Computed values

We ran r2SCAN on TiVSi in Pnma and found that its V quadrupolar coupling constant CQ (absolute value) is 3.03 MHz, its highest NQR transition frequency for V is 0.648 MHz, its principal component of the electric field gradient at the silicon site is -2.26 ×10²¹ V/m² and its ηQ(Si) is 0.79.

We ran r2SCAN on BiGeSbO6 in P312 and found that its Ge quadrupolar coupling constant CQ (absolute value) is 6.93 MHz, its highest NQR transition frequency for Ge is 1.16 MHz, its principal component of the electric field gradient at the antimony site is 5.52 ×10²¹ V/m², its ηQ(Sb) is 0.00, its Sb quadrupolar coupling constant CQ (absolute value) is 72.4 MHz and its highest NQR transition frequency for Sb is 21.7 MHz.